## 4H-silicon carbide, complex of a vanadium dopant on a Si site and the Si vacancy, 4H polytype, charge -1, spin 1, on the hexagonal site of Si and the quasi-cubic site of Si, about Cs symmetry, nucleus: Si with 4 C at 1.83 to 1.90 Å, 3.7 Å from the atom with the most spin, mean of 2 alike
HSE06 results
remark: the isotropic part lacks core polarization
smallest-magnitude principal value of the ²⁹Si hyperfine tensor: 11.8 MHz
middle principal silicon-29 HFC value by magnitude: 11.9 MHz
silicon-29 hyperfine interaction along the principal axis of strongest coupling: 12.2 MHz

## hexagonal gallium(III) nitride, complex of a Ca dopant on a Ga site and a S dopant on a N site, q = 0, C3v
r2SCAN results
mean S–Ga distance (defect S to 3 Ga neighbours): 2.223 Å
total spin moment m_spin: 0 μ_B

## amorphous 2:1:1 indium-gallium-zinc oxide, O atom (bonded to 1 In and 2 Ga; 3.84 Å from the defect) at interstitial H (charge +1; as a hydroxyl; nearest metals Ga at 2.3 Å, In at 2.6 Å, In at 2.8 Å, Ga at 3.1 Å and In at 3.2 Å)
HSE06 on r2SCAN geometries results
remark: such values missed their lab check; a learned potential made the glass; includes a lasting rearrangement of the glass
¹⁷O QCC (C_Q): 6.27 MHz

## gas-phase IrCl3···AlH(CH3)2 adduct formed prior to ligand exchange to IrHCl2 and Al(CH3)2Cl, spin triplet
PBE0-D3(BJ)//ωB97X-D3(BJ) results
remark: not checked against measurements; strong spin-orbit coupling is left out
enthalpy at 298 K with respect to the infinitely separated reactants: -173.8 kJ/mol

## one Co adatom at the triangular-microfaceted B step of the Ti(0001) surface
transition-state theory on PBEsol results
remark: the same calculation in r2SCAN+rVV10 missed its lab check on barriers; the prefactor is assumed, and may be tenfold off; only a scale, as the barrier is under 3 kT
ledge-diffusion hop rate per path along the step bottom at 400 °C: 2.2e+11 s⁻¹

## the reaction BH3* + F* → BH2* + HF* on Ir(211) precovered with 12.8 F per nm², 1.09 nm² cell
harmonic transition-state theory on r2SCAN+rVV10//rev-vdW-DF2 results
remark: the same calculation in rev-vdW-DF2 missed its lab check on clean surfaces' barriers; the layer rearranges into a higher form than its reference, and a lower one may exist
log10 of the forward rate constant in s⁻¹ at 200 °C, per site at unit coverages: 11.3
log10 of the forward rate constant in s⁻¹ at 300 °C, per site at unit coverages: 11.7
log10 of the forward rate constant in s⁻¹ at 400 °C, per site at unit coverages: 11.9

## rutile GeO2 (P42/mnm), As on Ge's site next to Si on Ge's site, charge 0, spin 1/2, about C2v symmetry, nucleus: O with 2 Ge at 1.87 to 1.90 Å and 1 As at 1.95 Å, 1.95 Å from the atom with the most spin, mean of 2 alike
HSE06 results
remark: this charge is never the stable one
site-projected net spin of p character (PAW sphere): 0.077 electrons

## diffusion of Sn along the Σ3 (111) symmetric tilt grain boundary with a [1-10] tilt axis in bcc Mo
RPBE results
remark: the same calculation in r2SCAN missed its lab check
migration energy of the substitutional tin–molybdenum vacancy complex along [1-10]: 0.92 eV
migration energy of the substitutional tin–molybdenum vacancy complex along [11-2]: 0.92 eV
tin interstitial or interstitialcy migration barrier in the [1-10] direction: 1.80 eV
tin interstitial or interstitialcy migration barrier in the [11-2] direction: 1.80 eV

## C2H4 on η2-CuAl(001) with mixed Al/Cu termination (cell axes ordered b < c < a)
optB88-vdW//rev-vdW-DF2 results
remark: the same calculation in rev-vdW-DF2 missed its lab check on binding energies
harmonic Gibbs free energy of adsorption at 10 Pa and 200 °C: -0.25 eV
harmonic Gibbs free energy of adsorption at 10 Pa and 300 °C: 0.01 eV
harmonic Gibbs free energy of adsorption at 10 Pa and 400 °C: 0.26 eV

## aqueous HF-assisted peracetic acid oxidation of the Si-H bond of SiH(GeH3)2-H, a cluster model for SiGe, 3 additional explicit water molecules, 1 M preassociated etchant, single-step oxidation
PBE0-D3(BJ)/SMD//B3LYP-D4 results
remark: this method missed its lab check
Gibbs free energy barrier at 25 °C (largest rise from the reactants or any preceding minimum): 118.3 kJ/mol
log10(k_Eyring/s⁻¹) per bond at 25 °C with 1 mol/L pre-associated etchant: -7.9

## reaction Cu(hfac)(cod)* → Cu(cyclo[CCH2CH2CHCHCH2CH2CH])(hfac)* + H* on Al-terminated θ-CuAl2(001), cod: 1,5-cyclooctadiene, hfac: hexafluoroacetylacetonate
rev-vdW-DF2 results
remark: a lower path, on which other bonds change too, may exist; it probably has a faster way to split
carbon-hydrogen distance in the activated complex (bond being broken): 1.48 Å
ν_imag of the transition state (magnitude, slab frozen): 1051 1/cm
net Bader charge on the adsorbate in the activated complex: -2.83 e
ZPE correction to E_a,fwd: -0.21 eV

## HZO (Pc, No. 7), Ta dopant on a Hf site, polar orthorhombic phase, Hf and Zr in alternate (001) planes, charge -2, spin 1/2, about C1 symmetry, nucleus: Ta with 6 O at 2.06 to 2.36 Å, part of the defect and with the most spin
PBEsol on HSE06 geometries results
remark: transition-metal guests' couplings missed their lab check; this charge is never the stable one; much of the isotropic part may be the PAW potential's error; the PAW potential made test molecules' isotropic parts too large; the orbital term is left out, and may be large; the isotropic part lacks core polarization
A_iso(¹⁸¹Ta): -64.4 MHz

## monoclinic (P21/c) Hf0.5Zr0.5O2 with Sr on 6.25% of the cation sites and Nb on 12.5% of the cation sites, stress-free, one quasi-random Hf13Zr13Nb4Sr2O64 cell
r2SCAN+rVV10 results
remark: not checked against measurements
bulk modulus (Voigt–Reuss–Hill average): 167 GPa
Hill-averaged shear modulus: 91 GPa

## Ti on Ga's site with added H near the interface of amorphous Al2O3 on β-Ga2O3(-201), 2.3 Å inside β-phase Ga2O3 from interface #1
HSE06 results
remark: one site in one model; shallow levels aren't counted; its depth differs with its charge
lowest-formation-energy charge state, E_F at VBM of β-Ga2O3: 2 e
stable defect charge with Fermi energy at the conduction band bottom of β-Ga2O3: 1 e

## gaseous pyrazine
binary-encounter-Bethe (BEB) theory on G0W0 levels//ωB97X-D3(BJ) results
remark: this method missed its lab check
maximum total ionisation cross section by electron impact: 12.3 Å²

## clean Ta(110), ordered monolayer of the phosphonic acid C11H26NO3P (R-PO(OH)2 → RPO3H* + ½ H2, R = 11-aminoundecyl), packing density 3.72 molecules/nm², 2 per supercell
rev-vdW-DF2 results
remark: this kind of calculation missed its lab check; such tilts were far too large
average tail tilt angle from the surface normal: 49 degrees

## diffusion of the interstitial Cl along the (11-22) twin boundary in WC-type TaN
PBEsol results
remark: not checked against measurements; the defect's lowest form includes an antisite, and might come apart; some host atoms leave their sites in the lowest form
defect formation energy at the boundary minus that of the same defect in bulk TaN: -9.07 eV

## Mo on the Al site at the coincidence interface between NiAl(110) and O-terminated α-quartz SiO2(0001), areal solute density 1/1.74 nm⁻², commensurate 15:8 surface cells, θ = 30°, ε(SiO2) = 2.9%, 0.8%
r2SCAN results
remark: not checked against measurements; an idealized interface, with no sites tried inside the SiO2; the partner has distorted
E_seg at the most stable segregation site, relative to a substitutional site in bulk NiAl (negative if bound): -0.66 eV

## cubic Al4 As1 Sb3 (P-43m, No. 215), H dopant on an As site, ordered alloy
r2SCAN+rVV10 results
Bader charge of the H atom in charge state +2: -0.75 e
Bader charge of the H atom in charge state 0: -0.82 e
Bader charge of the H atom in charge state -1: -0.84 e
Bader charge of the H atom in charge state -2: -0.84 e

## beta-gallium(III) oxide, complex of a Hf dopant on a Ga site and the Ga vacancy, on Ga bonded to 4 O at 1.84 Å on average and Ga bonded to 4 O at 1.84 Å on average, magnetization 2 μB per cell at charge 0 and 1 μB per cell at charge -1
HISS results
remark: it has rearranged away from the named sites; one charge is never the lowest (negative U); from an extrapolated curve; such barriers missed their lab check, and real ones can be far lower
height of the crossing point above the initial-state minimum in the configuration coordinate diagram, electron capture at q = 0: 0.36 eV

## bare W(110), O atom (in C11H10Co2O5; bonded to C, and to W of the surface; one of 2 alike) of the adsorbed product of the step CCTBA → CO* + C11H10Co2O5* (CCTBA dissociates at its Co-C bond), coverage 0.88 per nm²
r2SCAN+rVV10 results
remark: the product may have lower forms
O–C bond length: 1.27 Å
adsorbate–surface O–W bond length: 2.14 Å
vertical offset Δz from the highest non-H atom of the pre-adsorption surface: 2.2 Å

## reaction Ti(N(CH3)2)2Cl2* → Ti(CH3NCH2)(N(CH3)2)Cl2* + H* on Al-terminated Al3Ti(110) precovered with 17.1 H per nm², in-plane cell area 1.4 nm²
rev-vdW-DF2 results
remark: this method missed its lab check on clean surfaces' barriers; the barrier may be far too high, as the path may not begin at the reactant's lowest pose; the layer rearranges into a higher form than its reference, and a lower one may exist; the search may have missed a lower arrangement of the layer; the barrier may be too low, as DFT didn't follow the whole path
E_TS relative to the gas-phase reactant: -0.07 eV
difference in gas-referenced transition-state energy between the covered and clean surfaces (covered − clean): 0.49 eV

## the gas-phase oxidative addition Pt(CH2CHCH2)2 + SiHCl3 → PtH(CH2CHCH2)2(SiCl3)
transition-state theory with Eckart tunneling on ωB97M-V//ωB97X-D3(BJ) results
remark: this method missed its lab check on rates; may be far slower at low pressure
log10 of the reaction efficiency k/k_coll at 100 °C in the high-pressure limit: -10.0
log10 of the reaction efficiency k/k_coll at 200 °C in the high-pressure limit: -9.1
log10 of the reaction efficiency k/k_coll at 300 °C in the high-pressure limit: -8.5
log10 of the reaction efficiency k/k_coll at 400 °C in the high-pressure limit: -8.1

## amorphous 2:1:3 indium-gallium-zinc oxide, Zn atom (bonded to 5 O; 2.61 Å from the defect) at an O vacancy holding two H (charge +2; as one H on metal and a hydroxyl; the missing O was bonded to 3 In and 1 Zn; nearest metals In at 2.0 Å, Zn at 2.3 Å, In at 2.4 Å, In at 2.8 Å and Zn at 2.8 Å)
HSE06 on r2SCAN geometries results
remark: such values missed their lab check; a learned potential made the glass
C_Q (e²qQ/h) of ⁶⁷Zn: 13.8 MHz

## reaction NiCp(NO)* → Ni(Cp)* + NO* on Al/Ni-terminated NiAl(110) precovered with 22.4 Ni per nm², in-plane cell area 0.94 nm²
harmonic transition-state theory on RPBE//rev-vdW-DF2 results
remark: the surface itself rearranges; the layer rearranges into a higher form than its reference, and a lower one may exist; an adsorbed state may be short-lived; may be too fast, as any rise to the separated fragments isn't counted
log10 of the forward rate coefficient in s⁻¹ at 200 °C: 1.8
log10 of the forward rate coefficient in s⁻¹ at 300 °C: 3.6
log10 of the forward rate coefficient in s⁻¹ at 400 °C: 4.9

## interstitial H near the interface of Al2O3 on cation-terminated In0.5Ga0.5As(001), 7.3 Å into the In0.5Ga0.5As from interface 1, the upper cation-terminated (001) face of In0.5Ga0.5As against Al2O3, bonded to 1 As at charge +1, bonded to 1 Ga at charge -1
HISS results
remark: one site in one model; one charge is only metastable; the same calculation in HSE06 missed its lab check
thermodynamic charge-state transition energy (+1/0) from the valence band top of In0.5Ga0.5As: 1.25 eV
thermodynamic charge-state transition energy (+1/-1) from the valence band top of In0.5Ga0.5As: 0.96 eV

## hydroxylated monoclinic ZrO2(-111), with 4.5 bridging OH per nm², band of the Hf-O stretch of O bonded to Hf and Zr (one mode per cell) at the reacting site before the step O-H* + O-HfCl3* → (O)2HfCl2* + HCl (earlier: HfCl4 binds at O-H and loses Cl as HCl), 1.3 nm² cell
PBEsol results
remark: not checked against measurements; rough, from few k-points
in-plane infrared intensity I_x + I_y per cell: 570 km/mol

## cubic diamond (carbon), substitutional I atom, using elemental reference phases for the atomic chemical potentials
HSE06 results
remark: not converged with the cell's size; not checked against measurements
formation energy (E_F = E_g/2): 23.09 eV
thermodynamically stable charge state at E_F = E_VBM + E_g/2: 1 e
defect formation energy at the valence band maximum (q = +3): 17.72 eV
defect formation energy at the valence band maximum (q = +2): 18.53 eV
defect formation energy at the valence band maximum (q = +1): 20.44 eV

## OH-terminated α-cristobalite SiO2(101) bearing 4.9 single Si–OH groups per square nanometer, O atom (in CHMnO2; bonded to C and Mn) of the adsorbed product of the step O-Mn(EtCp)* + HCOOH → O-Mn(O2CH)* + EtCpH (earlier: Mn(EtCp)2 binds at O-H and loses EtCp as EtCpH), at a coverage of 0.61/nm²
r2SCAN ΔSCF on r2SCAN+rVV10 geometries results
remark: its lab check passed, but had no case like this; the product may have lower forms
O 1s binding energy (referenced to the vacuum level of the adsorbate-free surface, calibrated to one measured line): 538.03 eV
XPS chemical shift of O 1s from the substrate component: 0.06 eV
O 1s BE shift from the substrate line (initial-state part only): 0.04 eV
final-state (screening) contribution to the O 1s binding energy shift from the substrate line: 0.02 eV

## tetragonal C1 N1 Ti2 (I4_1/amd, No. 141), Ta_{i} diffusion, ordered alloy
r2SCAN results
remark: not checked against measurements
diffusion barrier along [100]: 2.08 eV
E_m (3D), upper bound: 2.85 eV
dissolution energy of Ta at the rate-limiting saddle point (reference: bulk tantalum): 11.19 eV

## reaction of H2SO4 with In(OH)2(H2O)–PH2 (model compound for InP) that cleaves the In–P linkage in aqueous solution, pathway with the new ligand coordinating to the metal first, 3 additional explicit waters, preformed etchant complex at 1 mol/L
LC-ωPBE-D3(BJ)/SMD//B3LYP-D4 results
remark: this method missed its lab check; the change with temperature is unreliable; the metal has fewer neighbors than in many solids, so may react far more easily than its film; the metal may hold too few waters; ωB97M-V's barriers on metals are below measured ones
log10(k_Eyring/s⁻¹) per bond at 160 °C with 1 mol/L pre-associated etchant: 4.5

## amorphous Ga-Zn oxide (Ga:Zn = 2:1), Ga atom (bonded to 4 O; 3.98 Å from the defect) at an O vacancy holding one H (charge -1; as H on metal; the missing O was bonded to 3 Ga; nearest metals Ga at 1.7 Å, Ga at 1.8 Å, Ga at 2.2 Å, Zn at 2.9 Å and Ga at 3.1 Å)
LAK on r2SCAN geometries results
remark: such values missed their lab check; a learned potential made the glass; metals trap two of the electrons
⁷¹Ga quadrupole coupling constant (C_Q): 15.3 MHz